Crystal  Symmetry  Case  Method  Remark  Result  experimental value
MnAu  Pm-3m, No. 221  -  LDA  not the ground state  ρ_calc 13.89 g/cm^3; mean distance to the closest neighbouring atom 2.694 angstrom; unit-cell edge length a 3.111 angstrom; ⟨d⟩ from the Au site to its 8 NNs 2.694 angstrom  a = 3.255 Å (β, CsCl type)
SnNF  F-43m, No. 216  -  PBEsol  -  ρ_calc 7.053 g/cm^3; mean distance to the closest neighbouring atom 2.264 angstrom; unit-cell edge length a 5.228 angstrom; ⟨d⟩ from the Sn site to its 8 NNs 2.264 angstrom  -
TiNbMo2  C2/m, No. 12  -  PBEsol  -  ρ_calc 8.716 g/cm^3; mean distance to the closest neighbouring atom 2.695 angstrom; unit-cell edge length a 5.565 angstrom; unit cell dimension b 8.740 angstrom; length of lattice vector c 2.792 angstrom; conventional unit cell angle β 111.0 degrees  -
Ga4Te2SeS  Pm, No. 6  -  PBE  -  ρ_calc 4.549 g/cm^3; mean distance to the closest neighbouring atom 2.504 angstrom; unit-cell edge length a 6.209 angstrom; unit cell dimension b 4.022 angstrom; length of lattice vector c 9.430 angstrom; conventional unit cell angle β 90.72 degrees  -
TiSi2O6  C222, No. 21  P2-ordered, unlike-pair fraction 33%  LDA  -  ρ_calc 2.413 g/cm^3; mean distance to the closest neighbouring atom 1.652 angstrom; unit-cell edge length a 5.218 angstrom; unit cell dimension b 9.017 angstrom; length of lattice vector c 11.70 angstrom  -
Mo2CoNi  P4/mmm, No. 123  -  PBEsol  doubtful  ρ_calc 10.00 g/cm^3; mean distance to the closest neighbouring atom 2.526 angstrom; unit-cell edge length a 3.158 angstrom; length of lattice vector c 5.153 angstrom; ⟨d⟩ from the Mo site to its 14 NNs 2.744 angstrom  -
elpasolite Rb2KGaF6  Fm-3m  -  PBE  -  ρ_calc 3.630 g/cm^3; mean distance to the closest neighbouring atom 2.243 angstrom; unit-cell edge length a 8.965 angstrom; ⟨d⟩ from the Ga site to its 6 NNs 1.929 angstrom  a = 8.807 Å (cubic Fm-3m)
Lu2InN3  Immm  -  PBE  -  ρ_calc 10.54 g/cm^3; mean distance to the closest neighbouring atom 2.349 angstrom; unit-cell edge length a 3.367 angstrom; unit cell dimension b 4.755 angstrom; length of lattice vector c 9.977 angstrom; ⟨d⟩ from the Lu site to its 6 NNs 2.359 angstrom  -
In2AlP3  P3m1  -  r2SCAN  -  ρ_calc 4.050 g/cm^3; mean distance to the closest neighbouring atom 2.455 angstrom; unit-cell edge length a 4.070 angstrom; length of lattice vector c 9.991 angstrom; ⟨d⟩ from the P site to its 4 NNs 2.495 angstrom  -
B4NP3  R3m, No. 160  -  PBE  -  ρ_calc 3.003 g/cm^3; mean distance to the closest neighbouring atom 1.823 angstrom; unit-cell edge length a 3.088 angstrom; length of lattice vector c 30.16 angstrom; mean radius of the first coordination shell around the boron site 1.882 angstrom  -
YTiO3  R-3c, No. 167  -  PBE  -  ρ_calc 5.235 g/cm^3; mean distance to the closest neighbouring atom 2.064 angstrom; unit-cell edge length a 5.580 angstrom; length of lattice vector c 13.04 angstrom; ⟨d⟩ from the Ti site to its 6 NNs 2.024 angstrom  -
Y2HfZrO7  Cm, No. 8  -  PBEsol  -  ρ_calc 5.290 g/cm^3; mean distance to the closest neighbouring atom 2.013 angstrom; unit-cell edge length a 6.874 angstrom; unit cell dimension b 9.383 angstrom; length of lattice vector c 5.525 angstrom; conventional unit cell angle β 99.70 degrees  -